1. NpS (neptunium monosulfide) (No. 225), +2.4% equibiaxial strain in (001), other strain components zero: DFT-PBEsol electronic density of states near the Fermi level (within about 0.2 eV) 3.163 states/eV per atom, Fermi velocity averaged over the Fermi surface 1.113 10⁵ m/s, spin polarization near EF 79.36 %, maximum local spin moment 3.689 μB, average in-plane stress (tensile positive) 6.532 GPa; vs lab value: unstrained NpS (Fm-3m): ordered moment = 0.9 μB (for Np, 4.2 K)
2. Cd3Ga3Si2SbO14 (No. 150): TASK 50th-percentile optical transition energy 12.39 eV
3. In4AlP4Sb (No. 44), -1.5% biaxial strain parallel to (001): LAK cell volume per atom 26.8 Å³ per atom
4. intermetallic PtCu6Al (No. 187): PET-OMat-S (machine-learned potential) B0 145 GPa
5. Sr6Pt2Au (P-31m), +2.4% biaxial strain in the (0001) plane, other dimensions held: DFT-PBEsol (remark: doubtful: the k-mesh, or the interpolation on it, may be too coarse) electronic density of states near the Fermi level (within about 0.2 eV) 0.534 states/eV per atom
6. UNI (No. 129): vdW-DF2 net magnetization 0.67 μ_B/atom
7. Cu6SnWSe8 (F-43m): PET-OMAD-S (machine-learned potential) (remark: without LO-TO splitting) highest Γ-point phonon frequency 286 cm-1
8. SnZnSeTe (Cc): DFT-r2SCAN (remark: doubtful: it relaxed to a cell whose proportions differ from the given one's by over 8%) hole effective mass (harmonic mean over directions) 0.445 m₀
9. C8H7BrO2Ru (No. 2): HSE06+D3(BJ) (remark: doubtful) me* 2.48 m₀
10. In5SbS4Te5 (No. 156): HSE06+D3(BJ) theoretical VBM–CBM gap 0.00 eV
11. AlGaP2Te4Se4 (No. 1), +1% uniaxial strain parallel to [100]: MACE-MPA-0 (machine-learned potential) total energy per atom referenced to zero strain 0.284 meV per atom, uniaxial stress (tension positive) 0.289 GPa
12. zinc indium gallium germanide Zn2In2GaGe (No. 1), -0.8% biaxial strain parallel to (001): PET-MAD-S 1.6 (machine-learned potential) (remark: doubtful) cell volume per atom 19.9 Å³ per atom
13. indium telluride In5Te6 (No. 12): r2SCAN-L cell volume per atom 31.4 Å³ per atom
14. C2H8MgN2O4Te2 (No. 14), under an applied pressure of 8 GPa: rVV10 cell volume per atom 10.8 Å³ per atom
15. CuAu-ordered In0.5Ga0.5P (No. 115), using the InAlP2 cell parameters: DFT (LDA) hole effective mass (harmonic mean over directions) 0.129 m₀
16. C8H16N2O8S2 (No. 2), -0.5% uniaxial strain parallel to [001]: r2SCAN+D3(BJ) (remark: doubtful) me* 3.99 m₀
17. CuGaSeS (No. 81): PET-MAD-S 1.6 (machine-learned potential) B0 70 GPa
18. RuZn (P4/mmm), on the lattice of FeZn: DFT-PBEsol average nearest-neighbour interatomic distance 2.531 Å, ⟨dNN⟩ (Ru site, 12-fold coordination) 2.578 Å
19. Ti3Si5Ge (No. 5): DFT (LDA) cell volume per atom 13.8 Å³ per atom
20. Cu4MnTe4 (I-42m): DFT-HSE06 formation energy -0.24 eV per atom
21. CaZnTeSO8 (P3m1): DFT-PBEsol cell volume per atom 14.0 Å³ per atom
22. TaAs2 (tantalum diarsenide) (No. 12), +0.75% [010]/[001] shear strain: DFT-r2SCAN total energy per atom referenced to zero strain 0.330 meV per atom, tangential stress 0.794 GPa
23. Sc3TaCo4 (P4/mmm), +1% biaxial strain in the (001) plane: DFT-r2SCAN εzz (z normal to the (001) plane) -1.079 %
24. intermetallic Ni3Cu3Ga2 (No. 47), +3% equibiaxial strain in (010), other strain components zero: DFT-r2SCAN electronic density of states near the Fermi level (within about 0.2 eV) 0.332 states/eV per atom, total energy per atom referenced to zero strain 22.77 meV per atom, average in-plane stress (tensile positive) 9.842 GPa